First-principles data

Hf11N12 in R-3m, (0001) face
functional: r²SCAN
remark: on (0001), O nearest to Hf, H to N
activation barrier Ea for H2O(ads) dissociation calculated with the r2SCAN functional: 0.12 eV
H2O dissociation TS energy (r2SCAN): -0.25 eV